r2SCAN gives BaCaZnMg in F4̄3m a density of 3.389 g/cm^3, an average nearest-neighbour interatomic distance of 3.490 Å, a lattice constant a of 8.059 Å and a mean bond length between the Mg site and its 8 nearest neighbours of 3.490 Å.
LDA (VWN) gives Ta₂WRu in Fm3̄m (remark: doubtful) a mean density of states in a window of roughly ±0.2 eV centred on EF of 0.490 states/eV per atom and a ⟨vF⟩ of 3.206 10⁵ m/s.
r2SCAN gives Cs₂TeN₂ in R3̄m a calculated bandgap of 1.47 eV.
HISS predicts that LaScGa₂ in Fm3̄m has a mean density of states in a window of roughly ±0.2 eV centred on EF of 0.349 states/eV per atom and a ⟨vF⟩ of 7.194 10⁵ m/s.
HSE06 gives CaCu₂SiP in I4mm a mean density of states in a window of roughly ±0.2 eV centred on EF of 0.161 states/eV per atom, a G_Hill of 66.97 GPa, a Young's modulus E in the Hill approximation of 162.0 GPa, an elastic stiffness constant C11 of 174.7 GPa, an elastic stiffness constant C12 of 41.22 GPa and an elastic stiffness constant C13 of 52.34 GPa.
r2SCAN predicts that Na2BeGeSe3S in P1 (+1.5% biaxial strain in the (001) plane, other dimensions held) has a min. optical phonon freq. at Γ (imag. as negative) of 68.57 1/cm, a one-third of the trace of the high-frequency dielectric tensor of 5.014 and a polarization-averaged long-wavelength refractive index of 2.239.
LDA gives Ga₂Se₂Te in I4₁md (-2% strain applied along the [001] axis) (remark: doubtful: the result may owe much to the strain of another method's geometry) a calculated bandgap of 1.60 eV.
r2SCAN predicts that ScZnAlO₄ in R3m (+2.4% strain applied along the [0001] axis) has an elastic strain energy of 4.472 meV/atom and a uniaxial stress (tension positive) of 5.733 GPa.
r2SCAN gives Ba2CdB2O6 in C2/m a min. optical phonon freq. at Γ (imag. as negative) of 84.34 1/cm, a one-third of the trace of the high-frequency dielectric tensor of 3.364 and a polarization-averaged long-wavelength refractive index of 1.834.
GW (G0W0 from r2SCAN) predicts that CdHg₃ZnS₅ in R3m (pressure: 1.5 GPa) has a calculated min. direct gap of 0.766 eV.
r2SCAN gives LaPtGe₃ in I4mm a V/N of 20.3 Å³ per atom.
PBEsol predicts that KRbS in P4₂/mmc has a bulk elastic modulus of 19 GPa.